Computed values

SrRu2Ge2 (space group I4/mmm), (100) surface, 4.3 Å film / r²SCAN / work function φ 3.91 eV
TiNbMo5 (space group Fmm2) / HSE / density of states N(E) averaged over approximately E<sub>F</sub> ± 0.2 eV 0.644 states/eV per atom
PbBi<sub>3</sub>Fe<sub>3</sub>TiO<sub>12</sub> (space group P1) / r2SCAN+rVV10 (remark: not the ground state) / computed widest DOS gap near the Fermi level E<sub>F</sub> 1.180 eV / computed electronic gap between occupied and empty levels 1.180 eV
ordered RhPSe<sub>0.25</sub>S<sub>0.75</sub> (space group R3) / PBEsol+DMFT / long-time d-shell moment in the paramagnet (maximum over sites) 0.036 μB / largest instantaneous d-electron local moment 1.178 μB
Hf<sub>4</sub>GeC<sub>2</sub>Bi (space group P-6m2), Sb substitutional on Ge, 1 out of 4 / r2SCAN+D3(BJ)-ATM+SOC / density of states N(E) averaged over approximately E<sub>F</sub> ± 0.4 eV 0.415 states/eV per atom
Hf4ZrS8Te2, neutral S vacancy (site 2 of 4) in a sheet, 30-atom cell / HSEsol+SOC / ionization energy 5.17 eV
Nb-Ru compound Nb<sub>3</sub>Ru (space group Cmcm), (001) face, d<sub>slab</sub> = 4.5 Å / GGA-PBEsol / surface energy σ 2.59 J m-2
Ga2B5P6Sb (space group R3m), neutral P vacancy (site 1 of 6), 42-atom cell / r²SCAN / maximum host-atom displacement Δr<sub>max</sub> 2.418 Å
HfWSi<sub>2</sub>C<sub>4</sub> (11-20) (space group P3m1), d<sub>slab</sub> = 8.0 Å / r²SCAN / mean nearest-neighbour (NN) spacing 1.907 Å / height difference between the highest and lowest nuclei in the film 7.105 Å / minimum interatomic distance 1.772 Å
SnSi3C2Ge2 (space group Fmm2), neutral Li interstitial, 32-atom cell, from the pure elements / rev-vdW-DF2 (remark: doubtful: it includes the strain energy of another functional's geometry) / ΔE<sub>f</sub> -0.01 eV
Ga<sub>6</sub>N<sub>2</sub>P<sub>3</sub>As (space group P3m1), neutral Ga vacancy (next to 3 N and 1 P), 48-atom host supercell, chemical potentials taken from the elemental phases / r²SCAN (remark: doubtful) / ΔE<sub>f</sub> 3.76 eV
Ga<sub>3</sub>Al<sub>3</sub>As<sub>4</sub>Sb<sub>2</sub> (space group P3m1), neutral Ga on the Al site (site 3 of 3), 48-atom host supercell, chemical potentials taken from the elemental phases / r²SCAN (remark: doubtful: it includes the strain energy of another functional's geometry) / ΔE<sub>f</sub> 0.10 eV
Cu<sub>3</sub>AsS<sub>4</sub> (space group I-42m), Ni substitutional on Cu (site 1 of 2), 1 out of 15 / r²SCAN / substitution energy 0.28 eV
Ta-Ni compound TaNi<sub>3</sub> (space group R-3m), (0001) face, d<sub>slab</sub> = 6.4 Å / GGA-PBEsol / surface energy σ 2.50 J m-2
Ba-Rh-Zn compound BaRh<sub>2</sub>Zn (space group R-3m), (10-10) face, d<sub>slab</sub> = 7.7 Å / HISS+SOC / computed electronic band gap 0.00 eV
vanadium diselenide, neutral vanadium on the Se site in a sheet, 36-site supercell, μ_V at the V-rich limit / r²SCAN (remark: doubtful: it includes the strain energy of another functional's geometry) / ΔE<sub>f</sub> 2.06 eV